Calculated properties

formula  symmetry  functional  formation energy [eV/atom]
cubic ZrMnF$_{6}$  -  r2SCAN  -3.61
ULu$_{2}$O$_{6}$  #136  PBE  -3.37
CrBa$_{3}$O$_{5}$  #140  r2SCAN+U+rVV10  -2.81
Mo$_{2}$TaCuS$_{6}$  #193  r2SCAN+rVV10  -0.96